DFT results

With r²SCAN, we obtain for HgTl6 in R-3 a ΔEf of 0.0 eV per atom.
With r²SCAN, we obtain for Er3Ni2Ga4 in C2/m, monoclinic a ΔEf of -0.7 eV per atom.
With r²SCAN, we obtain for La2NF in R-3m a ΔEf of -2.3 eV per atom.
Calculations on Pb3As2 in R-3m with r²SCAN yield a ΔEf of -0.1 eV per atom.
With r²SCAN, we obtain for Ag2BeSnS4 in I-42m, tetragonal a ΔEf of -0.5 eV per atom.
With HSE, we obtain for CaZn3Se4 in I-42m, tetragonal a ΔEf of -1.1 eV per atom.
Calculations on AgCuMgSiS4 in Pc, monoclinic with r²SCAN yield a ΔEf of -0.8 eV per atom.
Calculations on Ca3Bi2O7 in Cmc21, orthorhombic with r²SCAN yield a ΔEf of -2.2 eV per atom.
With GGA-PBEsol, we obtain for CaRhBi2 in P4/nmm a ΔEf of -0.5 eV per atom.
With LDA, we obtain for Hf2ZrO in Cc, monoclinic a ΔEf of -1.6 eV per atom.
Calculations on strontium yttrium tantalate in I4/m, tetragonal with r²SCAN yield a ΔEf of -3.5 eV per atom.
Calculations on CaVO2 in C2/m, monoclinic with r²SCAN+U yield a ΔEf of -2.7 eV per atom.
Calculations on BaMn2Ge2 in I4/mmm with r²SCAN yield a ΔEf of -0.5 eV per atom.
With r²SCAN, we obtain for cesium zirconate in Cmcm, orthorhombic a ΔEf of -2.7 eV per atom.
With r²SCAN, we obtain for Mg2HgZnS4 in I-42m a ΔEf of -1.1 eV per atom.
With HSE, we obtain for GaAl3As4 in P-43m, cubic a ΔEf of -0.6 eV per atom.